Computed values

InAlB2Sb4 [Pmm2] by DFT (r2SCAN) => volume 24.7 Å³/atom
Al4N3P [Cm], +0.75% shear strain between [010] and [100] by hybrid DFT (HSE06) => lowest optical phonon at the zone centre (negative if imaginary) 156.1 cm⁻¹
AlInAu2S2Se2 [C2] by MACE-MPA-0+D3(BJ) (machine-learned potential) => volume 24.1 Å³/atom
Cu2SrSiS4 [I-42m] by DFT (PBEsol) => formation energy -0.93 eV/atom